Simulation summary

S impurity at the hcp Ru (20-21)[1-210] symmetric tilt GB, substituting for Ru, 1.39 solute atoms per nm² by DFT-r2SCAN => shortest sulfur-ruthenium distance 2.40 Å, QTAIM (Bader) atomic charge of the S solute -0.63 e, solute-induced expansion normal to the boundary (relative to the clean boundary) -0.02 Å